Ca2HgNSb [P4/mmm] | r2SCAN meta-GGA | V/N: 21.8 Å^3/atom
NaGeSb [P63mc], +1% biaxial strain in the (0001) plane | optB88-vdW | V/N: 28.5 Å^3/atom
Ba1 Ca2 O1 P2 Sr1 [I4mm] | HSE06 hybrid DFT | V/N: 24.6 Å^3/atom
CuCdAlTe3 [Cm] | MACE-MPA-0 (machine-learned potential) | V/N: 30.9 Å^3/atom